DFT results

## amorphous Al₂O₃–MgO (75.4 mol% Al₂O₃, 24.6 mol% MgO)
r2SCAN+rVV10 results
remark: a learned potential made the glass
⟨Z*⟩ of Al: 2.72 e
⟨Z*⟩ of Mg: 2.04 e
⟨Z*⟩ of O: -1.84 e

## Zr₆₅W₁₄Cu₁₂Si₉ glass (at.%)
DFT (r2SCAN) results
remark: a learned potential made the glass
dens.: 7.903 g/cm^3
⟨CN⟩: 12.123
average bond length: 3.048 Å
E_form: -0.044 eV/atom

## amorphous In₂O₃–SiO₂ (69.5 mol% In₂O₃, 30.5 mol% SiO₂)
r2SCAN+rVV10 results
remark: a learned potential made the glass; this method failed its lab check; its conductivities tend to be low
Allen–Feldman thermal conductivity κAF at T = 100 K: 0.400 W/m·K
Allen–Feldman thermal conductivity κAF at T = 150 K: 0.513 W/m·K
Allen–Feldman thermal conductivity κAF at T = 200 K: 0.588 W/m·K
Allen–Feldman thermal conductivity κAF at T = 250 K: 0.639 W/m·K
Allen–Feldman thermal conductivity κAF at T = 400 K: 0.716 W/m·K
Allen–Feldman thermal conductivity κAF at T = 500 K: 0.740 W/m·K

## Ni₅₀Ti₅₀ glass
DFT (r2SCAN) results
remark: a learned potential made the glass
Kubo-Greenwood resistivity at 300 K: 213 μΩ·cm